Simulation summary

[PET-MAD-S 1.6 (machine-learned potential)] Mg2SnSiN4 (#82): formation energy from the elements = -0.91 eV atom⁻¹
[PBEsol] elpasolite-type Cs2AgInF6: formation energy from the elements = -2.38 eV atom⁻¹
[r²SCAN] gamma-MoC (#187) (remark: doubtful: it includes the strain energy of another functional's geometry): formation energy from the elements = -0.21 eV atom⁻¹ [lab value: formation enthalpy = -8.4 kJ/mol, or -0.0435 eV/atom (simple hexagonal, 298 K)]
[PBE] IrPdSi2 (#31) (remark: doubtful: it includes the strain energy of another functional's geometry): formation energy from the elements = -0.62 eV atom⁻¹
[PBEsol] Ba2SnTiO6 (#123): formation energy from the elements = -2.76 eV atom⁻¹
[PBEsol] TiGeO4 (#65): formation energy from the elements = -2.45 eV atom⁻¹
[LDA] Mo2WTe6, sheet: formation energy from the elements = -0.17 eV atom⁻¹
[PET-OMat-S (machine-learned potential)] Ni6CuInAu4 (#25): formation energy from the elements = 0.10 eV atom⁻¹